First-principles data

N12 gives Ca$_4$ZnPb$_2$ [R-3m] a formation energy of -0.29 eV/atom. PBEsol gives TiRuSb$_2$O$_8$ [Amm2] a formation energy of -1.61 eV/atom.